First-principles data

When orthorhombic CsLa₂Cl₇ [Cmcm, no. 63] is calculated with a learned potential, on a structure that the potential relaxed and DFT didn't, the equilibrium volume V0 from ML force field relaxation only (no DFT relaxation) is 29.48 Å3/atom, the MLIP formation energy (MLIP-relaxed structure, no DFT relaxation) is -2.686 eV per atom and the energy relative to competing phases from a machine-learning potential, on a geometry optimized with the potential but not with DFT is 37 meV/atom. We ran PBEsol+DMFT at 600 K, paramagnetic on Ni3(BO3)2 [Pnnm] (double counting: following, kelvin: 600) and found that its paramagnetic DFT+DMFT gap is 5.3 eV, its largest long-lived local moment along one axis in paramagnetic DMFT is 1.9 μ_B and its largest equal-time local moment along one axis in DMFT is 1.92 μ_B. We ran r2SCAN meta-GGA on orthorhombic zinc(II) chloride [Pnnm, no. 58] and found that its density ρ is 3.61 g/cm3, its E_hull (compound itself excluded from the hull) is 80 meV/atom and its cohesive energy is 2.66 eV per atom. Experiment gives ZnCl2 (phase not stated) a density of 2.907 g/cm³ (298 K) and a cohesive energy of 188.6 kcal/mol (experimental atomization energy per formula unit). We ran HSE06, on the structure from HSEsol on tetragonal AgBS₂ [I4̄2d, no. 122] and found that its optical dielectric constant ε∞ calculated with HSE06 is 6.61. When monoclinic LiCuS [C2/c, no. 15] is calculated with HSE06 hybrid DFT, the computed bandgap energy is 2.63 eV. Experimentally, LiCuS (phase not stated) has an optical gap of 2.0 eV (assuming indirect transition, sputtered film, optical transmission and reflection). When hexagonal thorium oxide difluoride [P6₃/mmc, no. 194] is calculated with r2SCAN meta-GGA, the density ρ is 9.14 g/cm3, the E_hull (compound itself excluded from the hull) is -3 meV/atom and the cohesive energy is 6.98 eV per atom. Measurements on ThOF2 (phase not stated) find a density of 9.1 g/cm³. When Rb2TlAlF6 [Fm-3m] is calculated with r2SCAN meta-GGA, the computed bandgap energy is 5.81 eV. We ran r2SCAN meta-GGA on orthorhombic ZrCu₂Be₂Al [Cmmm, no. 65] and found that its density ρ is 5.70 g/cm3, its E_hull (compound itself excluded from the hull) is 48 meV/atom, its cohesive energy is 4.40 eV per atom and its D(EF) is 0.46 per eV per atom. We ran HSE06 hybrid DFT on cubic cadmium selenite [P2₁3, no. 198] and found that its computed bandgap energy is 4.42 eV. We ran r2SCAN meta-GGA on monoclinic Nd₂O₂(O₂) [C2/m, no. 12] and found that its E_form is -3.01 eV per atom. When rhombohedral Ta₂ZnAl₃ [R3̄m, no. 166] is calculated with r2SCAN meta-GGA, the V/N is 15.2 Å3/atom. When orthorhombic MnCoGe₄ [Aea2, no. 41] is calculated with r2SCAN meta-GGA, the E_form is 0.03 eV per atom. When CrSO4·H2O [C2/c] is calculated with DFT (PBE), the largest local moment is 3.11 μ_B, the μ_0M_s is 0.00 T and the energy of the lowest non-ferromagnetic order relative to the ferromagnetic state is -8.9 meV per magnetic atom. When Co2CrBr6 [Pnnm] is calculated with r²SCAN+U+rVV10, the maximal altermagnetic spin-splitting energy is 0.03 eV, the average altermagnetic (AM) splitting of opposite-spin bands is 0.008 eV and the energy by which the lowest altermagnetic ordering is favored over its best non-AM competitor is 1.6 meV per magnetic atom. We ran r2SCAN meta-GGA on tetragonal KAg₂CaTe₄ [I4mm, no. 107] and found that its magnetic moment per atom is 0.00 Bohr magnetons per atom. We ran HSE06 hybrid DFT on CsYHgTe3 [Cmcm] and found that its computed bandgap energy is 1.74 eV. We ran r2SCAN meta-GGA on orthorhombic strontium tetraborate [Pmn2₁, no. 31] and found that its density ρ is 4.01 g/cm3 and its cohesive energy is 6.69 eV per atom. Measurements on it find a density of 4 g/cm³. When monoclinic CaNpF₆ [P2₁/m, no. 11] (ion: F, by: vacancy) is calculated with the learned potential PET-OMat (on structures that it relaxed and DFT didn't), the F vacancy migration barrier from a machine-learned potential is 0.21 eV and the activation energy for fluorine migration in all three dimensions by the vacancy mechanism, from a machine-learned interatomic potential is 0.42 eV. We ran r2SCAN meta-GGA on cubic GdCu₆O₈I [Fm3̄m, no. 225] and found that its avg. E_bind of interstitial Li is 2.64 eV per atom, its volume increase of the Li-filled structure relative to the unfilled host is 5.7 %, its average Li insertion potential vs. Li metal is 2.64 V, its lithium uptake in atoms per formula unit is 1 and its energy above competing phases after full Li insertion is 11 meV/atom. We ran r2SCAN meta-GGA on cubic Lu₁₀Mn₁₃C₁₈ [I4̄3m, no. 217] and found that its density ρ is 8.97 g/cm3, its E_hull (compound itself excluded from the hull) is -29 meV/atom, its cohesive energy is 5.78 eV per atom and its D(EF) is 0.12 per eV per atom. We ran r2SCAN meta-GGA on hexagonal Mn₃Ru₃AlAs₂ [P6̄2m, no. 189] and found that its E_form is -0.41 eV per atom. We ran r²SCAN+rVV10 on rhombohedral In₆RhCl₃ [R3̄c, no. 167] and found that its V/N is 28.5 Å3/atom. We ran r²SCAN+rVV10 on layered perovskite Rb₂La₂Ti₃O₁₀ and found that its shear modulus μ is 55 GPa and its modulus of elasticity is 142 GPa. We ran r2SCAN meta-GGA on NaMnAlAs2 [I-4m2] and found that its V/N is 21.9 Å3/atom.